With r2SCAN+D3(BJ), we obtain for BaSrRhO3 (barium strontium rhodium oxide) (#12) a formation energy of -2.28 eV per atom. Calculations on W2Co3Cu3 intermetallic (#155) with LAK (remark: doubtful: it includes the strain energy of another functional's geometry) yield a formation energy of 0.46 eV per atom.